Calculated properties

VBAsO (P4/nmm, #129) / SCAN+rVV10 / magnetic moment 0.67 Bohr magnetons per atom
MgZnO₂ (Cm, #8), +0.8% (001) biaxial strain / PBEsol+D3 / calculated energy gap 1.90 eV; vs lab value: Mg0.5Zn0.5O (alloy): band gap = 4.5 eV (film)
monofluorosilane (P2₁/c, #14) / HSE12s / calculated energy gap 7.75 eV
GdVO4 (I41/amd), -2.4% uniaxial strain along [001] / MVS / maximum site-projected spin moment 6.743 Bohr magnetons
Ni9SbSn2 (P4/mmm) / DFT (r2SCAN) (remark: doubtful: it includes the strain energy of another functional's geometry) / enthalpy of formation -0.14 eV/atom
SrSn₂NiF₈ (P2/m, #10) / DFT (PBEsol) / enthalpy of formation -2.42 eV/atom
Rh₂Pd₃ (R3̄m, #166) / TPSS / D(E) averaged from about 0.2 eV below to about 0.2 eV above EF 1.755 states/eV per atom
TaPtS₄ (P2/m, #10), under an applied pressure of 2 GPa / optB88-vdW / V/N 19.2 A^3/atom
AgPS (Pnma, #62), under an applied pressure of 1 GPa / hybrid DFT (HSE06) / calculated energy gap 0.90 eV
SrV₂MoO₈ (C2/m, #12) / DFT (r2SCAN) / enthalpy of formation -2.64 eV/atom
BaBiCuS₂Se (Cmcm, #63) / DFT (LDA) / calculated minimum vertical band gap 1.206 eV
carbon bisulfide (Cmce, #64), under an applied pressure of 0.5 GPa / PBEsol+D3 / calculated minimum vertical band gap 3.167 eV
SrCaNb₂O₆ (Pmn2₁, #31), uniaxial strain ε = +2.25% along [010] / DFT (PBEsol) / V/N 12.6 A^3/atom
TaNb₂WTe₈ (P6̄m2, #187) / DFT (LDA) / D(E) averaged from about 0.4 eV below to about 0.4 eV above EF 0.636 states/eV per atom
UCoGa₅ (P4/mmm, #123) / r²SCAN+rVV10 / enthalpy of formation -0.31 eV/atom
Cs₂PoI₆ (Fm3̄m, #225) / DFT (PBEsol) / average high-frequency dielectric constant 5.506 / long-wavelength index of refraction (isotropic average) 2.346 / optical anisotropy Δn (ne − no) 0.000
Pb₅Se₄Te (P3̄m1, #164) / GFN1-xTB (tight binding) / V/N 33.6 A^3/atom
silver hydrogen difluoride (P6₃/mmc, #194), +1.6% (0001) biaxial strain / MS1 / calculated minimum vertical band gap 1.889 eV
Zr₆AlSnC₂ (Fm3̄m, #225) / DFT (PBEsol) (remark: without LO-TO splitting) / highest-frequency Γ mode without LO–TO splitting 589 cm-1
CoInGe (P4/nmm) / MACE-MPA-0 (machine-learned potential) / min. optical phonon freq. at Γ (imag. as negative) 70.09 cm-1
CsPbF3 (R3c) / DFT (PBEsol) / harmonic mean of the directional hole effective masses 0.545 mₑ
ZrGe2Si3N8 (Pm) / HSE06@PBE / calculated minimum vertical band gap 3.825 eV
TiTa₄Fe₅ (P4/mmm, #123), -2.4% (001) biaxial strain / DFT (r2SCAN) / D(E) averaged from about 0.2 eV below to about 0.2 eV above EF 0.606 states/eV per atom / spin polarisation of the electronic states near the Fermi level 63.49 % / maximum site-projected spin moment 1.418 Bohr magnetons
zirconium orthogermanate (I4̄m2, #119) / M08-HX / calculated minimum vertical band gap 8.778 eV